{"formula": "intermetallic Sc4NiAu3", "sg": "P4/mmm, no. 123", "xc": "r²SCAN, with independent particles", "optical constant k of the film at 365 nm": 1.70, "film n at 365 nm": 2.65}